trigonal In2Ga2SSe3 [P3m1], substitutional arsenic on the selenium site (As_Se) (site 2 of 3), 8.33% As-doped by PBE+D3(BJ) (remark: doubtful: the moment doesn't fit the electron count, so bands are partly filled on this k-mesh) → net magnetic moment of the simulation cell (spin only) 0.555 Bohr magnetons, maximum spin magnetic moment on a single atom 0.049 Bohr magnetons